Simulation summary

When P_i in ordered AlSb0.75As0.25 [P-43m] (alloy with ordered site occupancies) is calculated with G₀W₀@r²SCAN + r²SCAN+rVV10 relaxation energies (remark: a lower state may be missing; the guest may have taken a host atom's site; spin-orbit coupling matters here, and is left out; a charge may not be stable; not converged with the cell's size; not checked against measurements), the (+3/+1) CTL above the VBM is 0.18 eV. When interstitial Li at the single Shockley stacking fault (3,1) on (0001) in SiC [P63mc] (4H polytype, Zhdanov numbers counted towards the Si face, charge +1) is calculated with r²SCAN, the Bader charge of Li at the lowest-energy site near the middle of the fault is 0.81 e and the shortest Li–atom distance at the lowest site near the fault centre is 1.888 Å. When B_Ge in alpha-quartz GeO2 (μi = μi(pure element) for every species) is calculated with HSE (remark: not checked against measurements), the formation energy for EF in the middle of the band gap is 0.18 eV and the charge-state +1 formation energy (EF at the VB maximum) is 0.17 eV. When the reaction NbF5* → NbF4* + F* on Si-terminated NbSi2(10-12) precovered with 7.8 Cl per nm² (1.53 nm² cell) is calculated with optB88-vdW//rev-vdW-DF2 (remark: the same calculation in rev-vdW-DF2 missed its lab check on clean surfaces' barriers; the layer has a lower arrangement that the search missed; the surface itself rearranges; counts from the reactant's rearranged layer; any barrier to entering the layer is left out), the transition-state energy referenced to the vapor-phase reactant is -0.07 eV. When the reaction W(CO)5* → W(CO)4* + CO* (further dissociation; following W(CO)6 → W(CO)5* + CO*; the grafted W is bonded to three Co of the surface) on bare Co(0001) (0.84 nm² cell) is calculated with RPBE//r²SCAN+rVV10 (remark: not checked against measurements; the saddle may be that of another motion), the activation barrier from the start of the path is 0.26 eV and the energy barrier of the reverse step is -0.01 eV. We ran ωB97X-D3(BJ) on the transition state of the gas-phase reaction Hf(N(CH3)2)3Cp + SiH(NH2)3 → HfH(N(CH3)2)3 + Si(NH2)3(cyclo[CHCHCHCHCH]) (singlet path; second reactant: a molecular model of a hydride on nitride; surface modeled: silicon nitride) (remark: another of the model's groups binds in the highest saddle, which may lie too low) and found that its magnitude of the imaginary wavenumber is 81 cm⁻¹, its additional inter-reactant Hf–Si bond distance is 3.02 Å, its Mayer bond order (MBO) of the additional Hf–Si bond linking the reactants is 0.25, its additional inter-reactant Hf–N bond distance is 2.35 Å, its Mayer bond order (MBO) of the additional Hf–N bond linking the reactants is 0.46 and its Σq_Hirshfeld (atoms of reactant 1) is 0.02 e. We ran r²SCAN on an O atom (bonded to 5 In; 3.00 Å from the defect) at an O vacancy (charge +2; the missing O was bonded to 4 In; nearest metals In at 2.1 Å, In at 2.2 Å, In at 2.2 Å, In at 2.2 Å and Ga at 3.4 Å) in a-In-Ga-O (cation ratio In:Ga = 1:1) (remark: not checked against measurements; a learned potential made the glass; without the cell's charged background, about 0.2 eV higher per unit of positive charge; with the core hole its sign may differ) and found that its O 1s BE shift (initial state only) vs. mean O BE of the defect-free film is 0.26 eV and its ΔEB(O 1s, initial state) with respect to the same site in the defect-free cell is 0.06 eV. When the (O_F–V_F) defect complex in CaF2 [Fm-3m] (q = -1, C2v) is calculated with r²SCAN, the ⟨d(O–Ca)⟩ over 4 Ca neighbors of the defect O is 2.222 Å and the net spin magnetic moment is 1 μ_B. We ran r²SCAN+rVV10 on rescaled rev-vdW-DF2 geometries on inward diffusion of C on ferromagnetic Ni (111) (starting at the energetically preferred surface site and ending at the preferred site in the first 2.15 Å below the surface, 2.1 C atoms/nm²) (remark: the same calculation in rev-vdW-DF2 missed its lab check) and found that its overall activation energy (no ZPE) is 0.88 eV. We ran DD-RSH-CAM on As on Se's site in MgZn3Se4 [P-43m] (an ordered alloy) (remark: this method missed its lab check on levels) and found that its ZPL energy for electron capture by the 0 charge state is 2.06 eV, its lattice reorganization energy λ (e⁻ capture, initial q = 0) is 0.55 eV, its mean phonon energy of the q → q − 1 electron-capture transition with q = 0 is 28 meV, its lower bound on the HR factor for electron capture at charge 0 is 19.8, its classical barrier height Eb for radiationless electron capture at defect charge 0 is 1.03 eV and its free-to-bound emission peak (radiative electron capture, initial q = 0) is 1.51 eV. When a Zn atom (bonded to 5 O; to 4 O without the defect; 2.42 Å from the defect) at interstitial H (charge +1; as a hydroxyl; nearest metals Zn at 2.4 Å, In at 2.6 Å, In at 2.8 Å, In at 2.8 Å and In at 3.4 Å) in amorphous In-Zn oxide (In:Zn = 2:1) is calculated with LAK on r²SCAN geometries (remark: such values missed their lab check; a learned potential made the glass; includes a lasting rearrangement of the glass), the ⁶⁷Zn quadrupolar coupling constant C_Q is 18.9 MHz. We ran r²SCAN ΔSCF on r²SCAN+rVV10 geometries on a C atom (bonded to 4 C) of intact adsorbed tBuCOOH on OH-terminated m-ZrO2(-111) (4.5 bridging OH nm⁻²) (adsorbate coverage of 0.75 per nm²) (remark: not checked against measurements; at best metastable, as a reacted form is lower) and found that its core-level C 1s binding-energy shift (relative to C bonded to 4 C in gaseous tBuCOOH) is -0.69 eV, its initial-state part of the C 1s shift (relative to C bonded to 4 C in gaseous tBuCOOH) is 0.28 eV and its final-state (screening) part of the C 1s shift (relative to C bonded to 4 C in gaseous tBuCOOH) is -0.97 eV. When tungsten incorporated on the aluminum sublattice at the Σ5 (210) symmetric tilt grain boundary about [001] in CsCl-type NiAl (GB solute coverage = 1.36 atoms nm⁻²) is calculated with PBEsol + Landauer transport (remark: the same calculation in r2SCAN missed its lab check on pure metals' clean boundaries; may not be converged), the RA_doped − RA_clean is 0.212 fΩ m², the area-specific resistance is 0.995 fΩ m², the average reflection probability R is 50.4 % and the G/A (Landauer) is 0.5070 ×10¹⁵ S/m². When a Cl atom (bonded to Mo; one of 2 alike) of intact adsorbed MoO2Cl2 on bare zinc-blende ZnS(110) (adsorbate coverage of 0.82 per nm²) is calculated with r²SCAN on r²SCAN+rVV10 geometries, the Bader charge on Cl in the ground state is -0.51 e and the initial-state Cl 2p3/2 CLS range over like atoms (max − min) is 0.19 eV. When an O atom (of a hydroxyl; neighbours In at 2.15 Å (which has 5 O), In at 2.20 Å (6 O), In at 2.25 Å (6 O); H at 0.986 Å; 0.99 Å from the defect) at interstitial H (charge +1; as a hydroxyl; nearest metals In at 2.5 Å, In at 2.7 Å, Ga at 2.7 Å, In at 2.7 Å and In at 2.9 Å) in a-In-Ga-O (cation ratio In:Ga = 2:1) is calculated with LAK on r²SCAN geometries (remark: such values missed their lab check; a learned potential made the glass), the oxygen-17 quadrupolar coupling C_Q is -5.50 MHz and the quadrupolar asymmetry is 0.25. We ran LDA on monoclinic Hf0.5Zr0.5O2 (P21/c) with Mg on 3.12% of its metal sites, 1.56% of its O sites vacant as charge compensation and an extra 1.56% vacant without it (fully relaxed, single Zr16Hf15MgO62 SQS) (remark: not checked against measurements) and found that its short lattice constant of the pseudocubic cell is 5.069 Å, its pseudocubic lattice parameter bpc, with apc ≤ bpc ≤ cpc is 5.149 Å and its largest of the three pseudocubic cell lengths is 5.224 Å. We ran HSE on Hf0.5Zr0.5O2 in the monoclinic P21/c phase with cation-site fractions of 6.25% Gd and 3.12% Si and a compensating O-site vacancy fraction of 1.56% (fully relaxed, single Zr15Hf14Gd2SiO63 SQS) (remark: not checked against measurements; 4f levels left out) and found that its calculated band gap Eg (counting any defect levels) is 5.55 eV. We ran transition-state theory on r²SCAN+rVV10 on a single Ti adatom on Au(111) under 3% of biaxial tension (remark: not checked against measurements; the adatom is metastable, as it's lower once it enters or rearranges the surface; functionals disagree on its spin; only a scale, as the barrier is under 3 kT) and found that its single-path hopping rate in the most favourable direction at 250 °C is 2.6e+11 s⁻¹ and its single-path hopping rate in the most favourable direction at 400 °C is 4.8e+11 s⁻¹. When Si on As's site with added H near the interface of Al2O3 on As-terminated In0.5Ga0.5As(001) (3.8 Å into the In0.5Ga0.5As from interface 1, the upper As-terminated (001) face of In0.5Ga0.5As against Al2O3) is calculated with r²SCAN (remark: one site in one model; shallow levels aren't counted), the stable charge state across the In0.5Ga0.5As band gap is 0.00 e. When Cr migration by the vacancy mechanism in HfB2 [P6/mmm] (on Hf's site, paired with a vacancy of Hf) is calculated with RPBE on r²SCAN geometries (remark: not checked against measurements; may not be converged with the cell's size), the solute–vacancy binding energy (positive = attractive) is 0.23 eV. When a Zn atom (bonded to 4 O; 3.41 Å from the defect) at interstitial H (charge +1; as a hydroxyl; nearest metals Zn at 2.5 Å, Ga at 2.5 Å, Zn at 2.5 Å, Zn at 2.6 Å and Zn at 2.7 Å) in a-Ga-Zn-O (cation ratio Ga:Zn = 1:5) is calculated with r²SCAN (remark: not checked against measurements; a learned potential made the glass; without the cell's charged background, about 0.2 eV higher per unit of positive charge; with the core hole its sign may differ), the Zn 1s BE shift (initial state only) vs. mean Zn BE of the defect-free film is 0.48 eV and the ΔEB(Zn 1s, initial state) with respect to the same site in the defect-free cell is 0.03 eV. When a Zn atom (bonded to 4 O; 2.72 Å from the defect) at an O vacancy (charge 0; the missing O was bonded to 1 Ga and 3 Zn; nearest metals Zn at 1.4 Å, Ga at 1.7 Å, Zn at 2.5 Å, Zn at 2.7 Å and Zn at 2.8 Å) in a-Ga-Zn-O (cation ratio Ga:Zn = 1:2) is calculated with r²SCAN (remark: such values missed their lab check; a learned potential made the glass), the ⁶⁷Zn quadrupolar coupling constant C_Q is 26.1 MHz and the quadrupolar asymmetry is 0.84. When an In atom (neighbours O at 2.09, 2.14, 2.16, 2.21 and 2.47 Å; H at 1.96 Å; nearest metal Zn at 2.97 Å; 1.96 Å from the defect) at interstitial H (charge -1; as H on metal; nearest metals In at 2.0 Å, In at 2.0 Å, Ga at 2.6 Å, Zn at 3.2 Å and In at 3.3 Å) in amorphous In-Ga-Zn-O (In:Ga:Zn = 2:3:1) is calculated with HSE06 on r²SCAN geometries (remark: such values missed their lab check, which had only other elements; a learned potential made the glass; usually not the lowest form at this charge), the ¹¹⁵In NQCC (C_Q) is 217 MHz and the quadrupolar asymmetry is 0.44. When the band of the symmetric C-H stretch of CH3 bonded to Si (the higher in wavenumber of 2 such; one mode per cell) at the reacting site after the step O-H* + O-SiMe2(NMe2)* → (O)2SiMe2* + HNMe2 (earlier: SiMe2(NMe2)2 binds at O-H and loses NMe2 as HNMe2) on amorphous InGaZnO4 with 6.9 OH per nm² (1.2 nm² cell) is calculated with GGA-PBEsol (remark: not checked against measurements; one small patch, and a learned potential made the glass; the product may have lower forms; rough, from few k-points), the IR intensity per cell summed over both in-plane directions is 0.4 km/mol. When a Ga dangling bond (backed by three N) near the interface of HfO2 on GaN(0001) (0.7 Å into the GaN from interface 1, the Ga face, (0001), of GaN against HfO2, total charge 0, reaction: Ga-H → bare Ga + H on a nearby anion) is calculated with RPBE (remark: one path at one site in one model; the products have a lower arrangement; not checked against measurements), the ETS − EFS is 0.02 eV and the reaction energy is 1.71 eV. When an In atom (bonded to 7 O; 3.89 Å from the defect) at interstitial H (charge -1; as H on metal; nearest metals Ga at 1.6 Å, Ga at 2.9 Å, In at 2.9 Å, In at 3.0 Å and Ga at 3.2 Å) in a-In-Ga-O (cation ratio In:Ga = 3:1) is calculated with r²SCAN (remark: not checked against measurements; a learned potential made the glass; usually not the lowest form at this charge; without the cell's charged background, about 0.2 eV higher per unit of positive charge; with the core hole its sign may differ), the In 1s BE shift (initial state only) vs. mean In BE of the defect-free film is 0.13 eV and the ΔEB(In 1s, initial state) with respect to the same site in the defect-free cell is -0.01 eV. When amorphous indium gallium zinc oxide (In:Ga:Zn = 2:1:2 in atomic ratio) with interstitial oxygen (where the defect of charge 0 is a peroxide species, first O coordinated to Ga at 1.88 Å and In at 2.24 Å, second to In at 2.19 and 2.24 Å) is calculated with r²SCAN (remark: a learned potential made the glass; not checked against measurements, and a related check on crystals missed; the RPA puts such levels lower in energy; one site in one model; includes a lasting rearrangement of the glass), the (0/−2) CTL below the CBM is 0.71 eV. We ran r²SCAN ΔSCF on r²SCAN+rVV10 geometries on an N atom (in C12H29N3Ta; bonded to C and Ta) of the adsorbed product of the step O-H* + Ta(NtBu)(NEt2)3 → O-Ta(NtBu)(NEt2)2* + HNEt2 on OH-terminated m-HfO2(001) (7.6 bridging OH nm⁻²) (adsorbate coverage of 0.95 per nm²) (remark: its lab check passed, but had no case like this; the product may have lower forms) and found that its binding energy Eb of the nitrogen 1s level with respect to the vacuum level of the surface without adsorbates (calibrated to one measured line) is 401.39 eV. When the bond-breaking step CH3CH2OH* → CH2CH2OH* + H* on oxygen-precovered ruthenium (0001), 9.8 O nm⁻² (periodic surface cell of 1.02 square nanometres) is calculated with harmonic transition-state theory on RPBE//rev-vdW-DF2, the log10 of the forward rate coefficient in s⁻¹ at 200 °C is -0.9, the log10 of the forward rate coefficient in s⁻¹ at 300 °C is 1.3, the log10 of the forward rate coefficient in s⁻¹ at 400 °C is 2.9 and the 300 °C reverse rate constant per site at unit coverages, log10(k/s⁻¹) is 11.0. We ran PBEsol on HSE06 geometries on the (C_Si–Ti_Si) defect complex in beta-Si3N4 [P6_3/m] (charge -3, spin 1/2, about C1 symmetry, nucleus: Si with 4 N at 1.67 to 1.76 Å, 3.32 Å from the atom with the most spin) and found that its N↑ − N↓ in the atom's Voronoi cell is 0.007 electrons. We ran PBE0-D3(BJ)/SMD//B3LYP-D4 on the reaction of CH3C(O)OOH with GeF(OH)(SiH3)2 in water to give CH3COOH and GeF(OH)(SiH3)(OSiH3) (purely implicit solvation in pure water, undissociated molecules at 1 M) (remark: checked against only a few measurements) and found that its reaction free energy at 25 °C is -434.5 kJ/mol. We ran ωB97M-V/C-PCM//B3LYP-D4 on the aqueous cleavage of the Si-O bond of Si(C2H5)(CH3)2-OSiH3 (a cluster model of a silylated oxide or low-k film) by OH⁻ (3 further explicit waters, etchant at 1 mol/L, associative path) (remark: this method missed its lab check) and found that its overall free-energy barrier ΔG‡ (25 °C, largest climb from the reactants or any earlier minimum) is 68.5 kJ/mol and its per-bond log10 TST rate (rate in s⁻¹) for 1 M etchant at T = 25 °C is 0.8.